Computed values

Formula, Symmetry, System, Method, Remark, Total energy minus that of the Cmc21 configuration in which 44% of pairs are unlike [meV atom⁻¹]
AlGa2P3, Cmc2_1, "Cmc21 configuration, 56% heteroatomic pairs", r2SCAN meta-GGA, doubtful: it includes the strain energy of another functional's geometry, 0.603